Within HSE06, interstitial O near the interface of amorphous SiO2 on amorphous InGaZnO4 (5.1 Å into the amorphous InGaZnO4 from interface 1, bonded to 1 O at charge +2, bonded to 1 Ga + 1 In + 1 Zn at charge 0) (remark: one site in one model; a metastable level; includes a wider rearrangement of the stack; the defect moves or rebonds away from this site; its depth differs with its charge; this method missed its lab check) is found to have a transition level above valence band of amorphous InGaZnO4 (+1/0) of 1.45 eV, a transition level below conduction band of amorphous InGaZnO4 (+1/0) of 1.18 eV, a transition level above valence band of amorphous SiO2 (+1/0) of 1.82 eV and a transition level below conduction band of amorphous SiO2 (+1/0) of 5.66 eV.
Within optB88-vdW//rev-vdW-DF2, the reaction HI* → H* + I* on Si-terminated TaSi2(10-12) precovered with 6.5 I per nm² (slab cell with a surface area of 1.53 nm²) (remark: not checked against measurements; the surface itself rearranges; an adsorbed state may be short-lived; the search may have missed a lower arrangement of the layer) is found to have a reaction energy (each species adsorbed separately) of 0.13 eV.
An O atom (bonded to 3 Ga; 2.66 Å from the defect) at an O vacancy (charge 0; the missing O was bonded to 2 Ga and 1 Zn; nearest metals Ga at 1.7 Å, Zn at 1.9 Å, Ga at 2.9 Å, Ga at 3.0 Å and Ga at 3.6 Å) in amorphous gallium-zinc oxide (1:1 Ga:Zn) was studied in HSE06 on r²SCAN geometries (remark: such values missed their lab check; a learned potential made the glass; includes a lasting rearrangement of the glass), where its quadrupole coupling C_Q of ¹⁷O equals 5.00 MHz.
The complex formed by Cd at the Ga position and Fe at the Ga position in wurtzite GaN (ground-state configuration in each charge state) was studied in HSE06 (remark: not checked against measurements), where its change in formation energy at a hydrostatic volume change of -1.5% (charge -1, Fermi level at the valence band top) equals 180 meV, its change in formation energy at a hydrostatic volume change of +1.5% (charge -1, Fermi level at the valence band top) equals -176 meV, its change in formation energy at -2% biaxial strain in the (001) plane (charge -1, Fermi level at the valence band top) equals 310 meV, its change in formation energy at +2% biaxial strain in the (001) plane (charge -1, Fermi level at the valence band top) equals -480 meV, its change in formation energy at -1% strain under uniaxial stress along [100] in the most favourable orientation (charge -1, Fermi level at the valence band top) equals 14 meV and its change in formation energy at +1% strain under uniaxial stress along [100] in the most favourable orientation (charge -1, Fermi level at the valence band top) equals -96 meV.
Within ωB97M-V//r²SCAN+rVV10, the reaction HfBr3* + F* + HBr(g) → HfBr4* + HF(g) at the added Hf atom (originally bonded to 6 F) on HfF4(100) carrying one additional HfF4 formula unit (1.52 nm² slab cell) (remark: not checked against measurements; a state may be metastable) is found to have a reaction energy of the ligand's uptake of 0.54 eV.
the reaction Ru(C6H6)(tmm)* → Ru(cyclo[CCHCHCHCHCH])(tmm)* + H* on Ru(0001) precovered with 7.5 NH per nm² (1.59 nm² cell, tmm: trimethylenemethane) was studied in harmonic transition-state theory on rev-vdW-DF2 (remark: this method missed its lab check on clean surfaces' barriers; the layer has a lower arrangement that the search missed; the barrier may be too high, as the path starts above the reactants' lowest state; may be too fast, as any rise to the separated fragments isn't counted), where its log10 of the forward rate constant in s⁻¹ (200 °C) equals 7.4, its log10 of the forward rate constant in s⁻¹ (300 °C) equals 8.3 and its log10 of the forward rate constant in s⁻¹ (400 °C) equals 9.0.
near-interface oxygen vacancy in a-La2O3/a-HfO2 (within a-HfO2, 2.3 Å beyond interface 1, first shell of 3 Hf) was studied in HSE06 (remark: one site in one model; this method missed its lab check), where its isotropic Hf-177 hyperfine coupling of the atom with the most spin (charge state +1) equals 201.1 MHz.
Within harmonic transition-state theory on optB88-vdW//rev-vdW-DF2, adsorbed CCCC(CF)O → adsorbed CCCC(C)O + adsorbed F on η2-CuAl(001) with Al/Cu termination, lattice axes labelled so that b < c < a (remark: the same calculation in rev-vdW-DF2 missed its lab check on barriers; the surface itself rearranges) is found to have a log10 of the forward rate constant in s⁻¹ (200 °C) of 8.9, a log10 of the forward rate constant in s⁻¹ (300 °C) of 9.7, a log10 of the forward rate constant in s⁻¹ (400 °C) of 10.3 and a log10 of the backward rate constant in s⁻¹ (300 °C, per site at unit coverages) of -9.6.
the dissociation of adsorbed SiH4 into adsorbed SiH3 and adsorbed H on the Si-terminated (111) surface of CoSi2 precovered with 4.0 cyclopentadienyl (Cp) per nm² (slab cell with a surface area of 1.49 nm²) was studied in harmonic transition-state theory on RPBE//rev-vdW-DF2 (remark: the layer has a lower arrangement that the search missed; the barrier may be too high, as the path starts above the reactants' lowest state; the saddle has no imaginary mode on a rigid slab; the layer rearranges into a higher form than its reference, and a lower one may exist; DFT didn't follow the whole path), where its log10 of the reaction probability per collision from the gas (300 °C, if the layer doesn't block it) equals -14.9.
The complex formed by Al at the Mg position and Ti at the Mg position in periclase (MgO) (charge 0, spin 3/2, about C2v symmetry, nucleus: Ti with 6 O at 2.23 to 2.24 Å, part of the defect and with the most spin) was studied in PBEsol on HSE06 geometries (remark: transition-metal guests' couplings missed their lab check; not a gapped ground state in this method; much of the isotropic part may be the PAW potential's error; the orbital term is left out, and may be large), where its isotropic ⁴⁷Ti hyperfine coupling a equals 15.7 MHz.
The complex formed by Ta at the Hf position and an interstitial H atom in HfZrO4 in Pc (polar orthorhombic phase, Hf and Zr in alternate (001) planes, charge +1, spin 1/2, about C1 symmetry, nucleus: O with 1 Ta at 2.05 Å, 1 Zr at 2.15 Å, 1 Hf at 2.17 Å and 1 H at 2.18 Å, 2.05 Å from the atom with the most spin) was studied in r²SCAN on HSE06 geometries (remark: this charge is never the stable one), where its quadrupole coupling eQVzz/h of ¹⁷O equals 2.37 MHz and its net spin on the atom (in its Voronoi cell) equals 0.036 electrons.
Within HSE06 on r²SCAN geometries, a Zn atom (bonded to 4 O; 3.62 Å from the defect) at interstitial H (charge -1; as a hydroxyl; nearest metals Ga at 2.3 Å, Zn at 2.4 Å, Ga at 2.6 Å, Ga at 2.7 Å and Zn at 2.8 Å) in amorphous gallium-zinc oxide (1:2 Ga:Zn) (remark: such values missed their lab check; a learned potential made the glass; it may ionize in a larger cell; metals trap two of the electrons, and in HSE06 such forms are almost never as stable as charge +1) is found to have a quadrupole coupling C_Q of ⁶⁷Zn of 16.2 MHz.
Within r²SCAN, Ar diffusion along the Σ5 (210)[001] symmetric tilt grain boundary in fcc Rh (remark: this method missed its lab check) is found to have an activation energy including any defect formation (along [001]) of 2.15 eV and an activation energy including any defect formation (along [1-20]) of 2.67 eV.
Sr on Hf's site next to Ta on Hf's site in monoclinic HfO2 in P21/c (charge -2, spin 1/2, about C1 symmetry, nucleus: Hf with 7 O at 2.04 to 2.25 Å, 3.54 Å from the atom with the most spin) was studied in r²SCAN on HSE06 geometries, where its net spin on the atom (in its Voronoi cell) equals 0.004 electrons.
Within r²SCAN on HSE06 geometries, the complex formed by Hf at the Ga position and a vacant Ga site in β-Ga2O3 in C2/m (charge 0, spin 1, on the Ga site with 4 O at a mean 1.84 Å and the Ga site with 4 O at a mean 1.84 Å, about C2h symmetry, nucleus: Ga with 4 O at 1.83 to 1.88 Å, 3.28 Å from the atom with the most spin, mean of 4 alike) is found to have a quadrupole coupling eQVzz/h of ⁶⁹Ga of 14.9 MHz and a net spin on the atom (in its Voronoi cell) of -0.001 electrons.
An O atom (bonded to 3 In at 2.23 Å) in amorphous indium gallium zinc oxide with an atomic ratio of In:Ga:Zn = 4:1:1 (defect-free quenched configuration #7) was studied in HSE06 on r²SCAN geometries (remark: such values missed their lab check; a learned potential made the glass), where its quadrupole coupling C_Q of ¹⁷O equals 3.52 MHz.
Er at the Si position in 3C-SiC in F-43m (charge-neutral, 1 unpaired spin) was studied in r²SCAN, where its distance from Er to C (the 3 nearest C) equals 2.19 Å, its stretching force constant between Er and C (the 3 nearest C) equals 12.3 eV/Å², its distance from Er to C (the 4th nearest C) equals 2.21 Å and its stretching force constant between Er and C (the 4th nearest C) equals 10.2 eV/Å².
Pt at the Ni position in NiSi2 in Fm-3m was studied in r²SCAN, where its Bader charge of Pt equals -2.28 e, its magnetic moment of Pt equals 0 μB, its relaxation volume equals 9.8 Å³ and its shortest Pt-Si distance equals 2.45 Å.
Within r²SCAN, diffusion of the Ru self-interstitial along the coincidence interface of RuAl(110) with O-terminated α-quartz SiO2(0001) (10:6 lattice match, 0° rotation, strains of 1.1% and -1% in SiO2) (remark: this method missed its lab check; an idealized interface; the defect's lowest form includes an antisite, and might come apart; the host has moments that may be an artifact; not relaxed in its magnetic state; the interface was relaxed in a higher electronic state) is found to have a segregation energy from the same defect in bulk RuAl (negative if bound) of -4.30 eV.
Within r²SCAN-D4//ωB97X-D3(BJ), the gas-phase dissociative ionization e⁻ + Ni(CO)2(NCMe) → Ni(CO)(NCMe)⁺ + CO + 2 e⁻ (NCMe: acetonitrile) (remark: not checked against measurements) is found to have a thermochemical threshold energy at 0 K of 8.50 eV.
Within r²SCAN, an O atom (bonded to 3 Ga; 3.53 Å from the defect) at interstitial H (charge -1; as H on metal; nearest metals Zn at 1.7 Å, Ga at 1.7 Å, Ga at 2.6 Å, Ga at 2.6 Å and Ga at 3.3 Å) in amorphous Ga-Zn oxide (Ga:Zn = 5:1) (remark: not checked against measurements; a learned potential made the glass; usually not the lowest form at this charge; without the cell's charged background, about 0.2 eV higher per unit of positive charge; with the core hole its sign may differ) is found to have an initial-state O 1s binding-energy shift (relative to its element's mean in the defect-free film) of -0.10 eV and an initial-state O 1s binding-energy shift (relative to the same atom without the defect) of 0.02 eV.
The reaction Se-Se + H2 → Se-H + H-Se of one molecule with one Se-Se bond in amorphous As2Se3 (at one 2.37 Å bond picked for a low product, with the attacked Se bonded to 1 Se and 1 As, and the leaving Se to 1 Se and 1 As at an angle of 97° to the bond) was studied in r²SCAN+rVV10 (remark: not checked against measurements; a learned potential made the glass), where its energy of the molecule beside the bond before it reacts (relative to the free gas and the empty glass) equals 0.21 eV.
C on Si's site near the interface of SiO2 on Si0.75Ge0.25(001) strained to Si (1.1 Å into the amorphous SiO2 from interface 1, at a site bonded to 4 O) was studied in r²SCAN (remark: one site in one model; shallow levels aren't counted), where its stable charge across the gap of Si0.75Ge0.25 equals 0.00 e.
The band of the Si-O stretch of OH bonded to Si (mixed with the motion of the slab's own bonds; bend of OH bonded to Si; the higher in wavenumber of 2 such; one mode per cell) at the reacting site after the step O-H* + O-Si(nPr)Cl2* → (O)2Si(nPr)Cl* + HCl (earlier: Si(nPr)Cl3 binds at O-H and loses Cl as HCl) on amorphous SiO2 with 4.1 OH per nm² (1.5 nm² cell) was studied in rev-vdW-DF2 (remark: such values missed their lab check in r2SCAN+rVV10; one small patch, and a learned potential made the glass; the product may have lower forms), where its harmonic wavenumber equals 1010 cm-1.
Within transition-state theory on RPBE with r²SCAN+rVV10's prefactor, an In adatom on bare TiC(100) (remark: the same calculation in r2SCAN+rVV10 missed its lab check on barriers; only a scale, as the barrier is under 3 kT) is found to have a rate per path of hopping in the easiest direction (400 °C) of 4.9e+10 s⁻¹.
Within BEEF-vdW on rev-vdW-DF2 geometries, an ordered monolayer of C6H6O (R-OH → RO* + ½ H2, R = phenyl) on clean RuAl(110) surface (2-molecule cell, 3.99 molecules/nm²) (remark: this kind of calculation missed its lab check; r2SCAN+rVV10's magnetism here may be an artefact; such changes were mostly too negative) is found to have a change in work function on coating of -1.17 eV.
Within r²SCAN, amorphous SiOₓ (x = 1.5) containing one interstitial Rh atom (charge state 0, ground-state site in each structural model, averaged over models) (remark: not checked against measurements; the glass is a bond-switching model; the glass settled further in some cells) is found to have a solution energy (against bulk Rh) of 1.38 eV and a solution energy (against a free Rh atom) of -4.02 eV.
Within PBEsol, Mo substituting for Ir at the Σ3 (111)[1-10] symmetric tilt grain boundary in CsCl-type IrAl (one solute atom per 0.62 nm²) (remark: not checked against measurements) is found to have a segregation energy from a substitutional site in bulk IrAl (negative if bound) (most stable site) of 1.00 eV.
Within r²SCAN+rVV10//rev-vdW-DF2, the reaction Rh(CO)* → Rh* + CO* on Si-terminated MnP-type RhSi(011) (axes b < a < c) precovered with 15.2 Si per nm² (slab cell with a surface area of 1.58 nm²) (remark: the same calculation in rev-vdW-DF2 missed its lab check on clean surfaces' barriers; the surface itself rearranges; the clean surface was searched harder than the layer; the top lies below the separated reactants or products) is found to have an energy of the transition state less that on the clean surface, both relative to the gas of -1.37 eV.
Within optB88-vdW//rev-vdW-DF2, P(CH3)2* dissociating to PCH3* + CH3* on Al/Cu-terminated θ-CuAl2 (101) (remark: the same calculation in rev-vdW-DF2 missed its lab check; the surface itself rearranges) is found to have an activation barrier from the adsorbed reactant of 1.54 eV.
the second transition state in the aqueous oxidation of the Si-H bond of Si(SiH3)F2-H (a cluster model of silicon) by ClO⁻ (3 further explicit waters, etchant at 1 mol/L, multistep oxidation; at this point: H-O forms, Si-H breaks and O-Cl breaks) was studied in B3LYP-D4/C-PCM, where its Si-H distance (bond to the leaving group) equals 1.587 Å and its magnitude of the imaginary frequency equals 422 cm-1.
Within r²SCAN with HSE06 band edges, an interstitial Pd atom in orthorhombic Ta3N5 (remark: a lower state may be missing; less sure for a partly filled d or f shell) is found to have a transition level above valence band (+2/0) of 1.32 eV and a transition level below conduction band (+2/0) of 0.95 eV.